Computed values

Task: estimate the WC result for substitutional As on the C site in zincblende titanium monocarbide (1/16 substitution) (remark: doubtful).
Answer: total spin moment per cell 0.483 μ_B and largest atomic spin magnetic moment 0.022 μ_B

Task: estimate the HSE03 result for substitutional Pb on the Al site (site 1 of 3) in ordered Sc₀.₂₅Al₀.₇₅N (space group P3m1, #156) (1/12 substitution) (remark: doubtful).
Answer: total spin moment per cell 0.500 μ_B and largest atomic spin magnetic moment 0.092 μ_B

Q: What does PBEsol give for Te substituting for Br in rock-salt NaBr (space group Fm-3m) (1 in 16)?
A: The total spin moment per cell is 1 μ_B and the largest atomic spin magnetic moment is 0.396 μ_B.

Q: What does PBE give for substitutional Ga on the Mg site in MgNi₂O₄ (space group I4₁/a, #88) (1/4 substitution)?
A: The total spin moment per cell is 8.999 μ_B and the largest atomic spin magnetic moment is 0.883 μ_B.

Task: estimate the PBE result for substitutional Bi on the Te site (site 2 of 4) in PbSn₄SeTe₄ (space group Fmm2, #42) (1/12 substitution) (remark: doubtful).
Answer: total spin moment per cell 0.340 μ_B and largest atomic spin magnetic moment 0.072 μ_B

Task: estimate the PBEsol result for Mo substituting for Nb (site 1 of 2) in TaNbO5 (space group Pmm2) (1 in 4) (remark: doubtful).
Answer: total spin moment per cell 0.000 μ_B and largest atomic spin magnetic moment 0.000 μ_B

Task: estimate the r2SCAN result for a neutral Hg monovacancy (next to 1 Se and 3 Te) in CdHg₂SeTe₂ (space group P3m1, #156) (cell size N_atoms = 24) (remark: doubtful: the moment doesn't fit the electron count, so bands are partly filled on this k-mesh).
Answer: total spin moment per cell 0.778 μ_B and largest atomic spin magnetic moment 0.069 μ_B

Task: estimate the PW91 result for neutral Li at an interstitial site in frankdicksonite (barium difluoride) (cell size N_atoms = 24).
Answer: total spin moment per cell 1 μ_B and largest atomic spin magnetic moment 0.055 μ_B

Task: estimate the r²SCAN+rVV10 result for substitutional Fe on the Zn site (next to 3 S and 1 Se) in ordered ZnSe₀.₅S₀.₅ (space group P3m1, #156) (1/16 substitution).
Answer: total spin moment per cell 4 μ_B and largest atomic spin magnetic moment 3.353 μ_B

Q: What does PBEsol+D3(BJ) give for substitutional Si on the Al site (site 1 of 3) in ordered In₀.₂₅Al₀.₇₅N (space group P3m1, #156) (dopant: Si, 8.33%) (remark: doubtful)?
A: The total spin moment per cell is 0.066 μ_B and the largest atomic spin magnetic moment is 0.004 μ_B.

Task: estimate the r2SCAN result for substitutional Mn on the Fe site in epsilon-iron monosilicide (space group P2₁3, #198) (1/16 substitution) (remark: doubtful: the moment doesn't fit the electron count, so bands are partly filled on this k-mesh).
Answer: total spin moment per cell 17.57 μ_B and largest atomic spin magnetic moment 2.653 μ_B

Q: What does PBE give for a neutral Ge interstitial in germanium-I (cell size N_atoms = 32) (remark: doubtful: the moment doesn't fit the electron count, so bands are partly filled on this k-mesh)?
A: The total spin moment per cell is 0.630 μ_B and the largest atomic spin magnetic moment is 0.027 μ_B.

Q: What does PBE+D3(BJ) give for a neutral Ga vacancy (next to 1 Ga and 3 Se) in InGa3TeSe3 (space group P3m1) (under -0.75% of biaxial strain in the (0001) plane (on the ordered crystal's own axes), 32-atom cell) (remark: doubtful)?
A: The total spin moment per cell is 0.333 μ_B and the largest atomic spin magnetic moment is 0.055 μ_B.

Task: estimate the PBEsol result for substitutional C on the N site in rocksalt scandium mononitride (space group Fm3̄m, #225) (1/16 substitution) (remark: doubtful: the moment doesn't fit the electron count, so bands are partly filled on this k-mesh).
Answer: total spin moment per cell 0.778 μ_B and largest atomic spin magnetic moment 0.128 μ_B

Q: What does LDA give for a neutral Na monovacancy in NaLaOSe (space group R3m, #160) (cell size N_atoms = 28) (remark: doubtful)?
A: The total spin moment per cell is 0.467 μ_B and the largest atomic spin magnetic moment is 0.095 μ_B.

Q: What does PBE give for a neutral Mo antisite on the S site in MoSSe (space group P6̄m2, #187) (cell size N_atoms = 24)?
A: The total spin moment per cell is 2 μ_B and the largest atomic spin magnetic moment is 1.947 μ_B.

Task: estimate the rSCAN result for a neutral Te monovacancy in MoSeTe (space group P3̄m1, #164) (cell size N_atoms = 24) (remark: doubtful).
Answer: total spin moment per cell 0.109 μ_B and largest atomic spin magnetic moment 0.040 μ_B

Task: estimate the PBE result for a neutral Sc monovacancy in ordered Sc₀.₅In₀.₅N (space group P4/mmm, #123) (cell size N_atoms = 32) (remark: doubtful: the moment doesn't fit the electron count, so bands are partly filled on this k-mesh).
Answer: total spin moment per cell 2.179 μ_B and largest atomic spin magnetic moment 0.204 μ_B

Task: estimate the revTPSS result for substitutional Mg on the Sn site in ordered Si₀.₅Ge₀.₂₅Sn₀.₂₅ (space group P4̄m2, #115) (12.5% Mg doping, +2% biaxial strain in the (001) plane) (remark: doubtful: the moment doesn't fit the electron count, so bands are partly filled on this k-mesh).
Answer: total spin moment per cell 0.883 μ_B and largest atomic spin magnetic moment 0.045 μ_B

Q: What does HSE06 give for substitutional C on the N site (site 4 of 6) in InAl₅N₆ (space group P3m1, #156) (dopant: C, 16.7%) (remark: doubtful)?
A: The total spin moment per cell is 0.120 μ_B and the largest atomic spin magnetic moment is 0.067 μ_B.

Q: What does MS2 give for a neutral Na monovacancy (10-fold site) in Na₄MnN₂S (space group P4/mmm, #123) (cell size N_atoms = 32) (remark: doubtful)?
A: The total spin moment per cell is 2.851 μ_B.

Task: estimate the PBE result for substitutional Se on the Br site in vacancy-ordered double perovskite potassium bromoplatinate (space group Fm3̄m, #225) (1/24 substitution).
Answer: total spin moment per cell 1.001 μ_B and largest atomic spin magnetic moment 0.835 μ_B

Q: What does B3LYP give for neutral B at an interstitial site in cubic dimagnesium germanide (cell size N_atoms = 24) (remark: doubtful)?
A: The total spin moment per cell is 0.000 μ_B and the largest atomic spin magnetic moment is 0.000 μ_B.

Task: estimate the RPBE result for Co substituting for Fe (site 1 of 2) in LaBiFe2O6 (space group R3) (1 in 6).
Answer: total spin moment per cell 1 μ_B and largest atomic spin magnetic moment 3.717 μ_B

Q: What does rVV10 give for a neutral Ga monovacancy (site 4 of 4) in ordered GaTe₀.₂₅Se₀.₇₅ (space group P3m1, #156) (cell size N_atoms = 32) (remark: doubtful)?
A: The total spin moment per cell is 0.383 μ_B and the largest atomic spin magnetic moment is 0.054 μ_B.

Q: What does HSE06 give for a neutral Ge monovacancy (next to 1 Ge and 3 Si) in ordered Si₀.₅Ge₀.₅ (space group Cm, #8) (cell size N_atoms = 36)?
A: The total spin moment per cell is 2 μ_B and the largest atomic spin magnetic moment is 0.210 μ_B.

Task: estimate the revTPSS result for substitutional P on the S site (6-fold site) in a sheet of GeBi₂S₂Te₂ (1/8 substitution) (remark: doubtful: the moment doesn't fit the electron count, so bands are partly filled on this k-mesh).
Answer: total spin moment per cell 0.777 μ_B and largest atomic spin magnetic moment 0.058 μ_B

Task: estimate the r2SCAN result for a neutral P monovacancy in In₃PSb₂ (space group Cm, #8) (cell size N_atoms = 30) (remark: doubtful).
Answer: total spin moment per cell 0.250 μ_B and largest atomic spin magnetic moment 0.032 μ_B

Q: What does PBEsol+D3(BJ) give for substitutional Al on the Ge site (site 2 of 4) in Ge₂SiN₄ (space group Pm, #6) (1/8 substitution) (remark: doubtful)?
A: The total spin moment per cell is 0.029 μ_B and the largest atomic spin magnetic moment is 0.004 μ_B.

Task: estimate the LDA result for a neutral Ga antisite on the As site (next to 1 Al and 3 Ga) in Ga₂AlAs₃ (space group P3m1, #156) (+3% biaxial strain in the (0001) plane (cubic {111}), 24-atom supercell) (remark: doubtful: the moment doesn't fit the electron count, so bands are partly filled on this k-mesh).
Answer: total spin moment per cell 0.581 μ_B and largest atomic spin magnetic moment 0.136 μ_B

Task: estimate the PBE result for a neutral N interstitial in ordered Sc₀.₈In₀.₂N (space group Immm, #71) (cell size N_atoms = 30).
Answer: total spin moment per cell 1 μ_B and largest atomic spin magnetic moment 0.218 μ_B

Q: What does PBE+D3(BJ) give for Pb substituting for Ga in a sheet of GaS (1 in 18) (remark: doubtful: the moment doesn't fit the electron count, so bands are partly filled on this k-mesh)?
A: The total spin moment per cell is 0.513 μ_B and the largest atomic spin magnetic moment is 0.072 μ_B.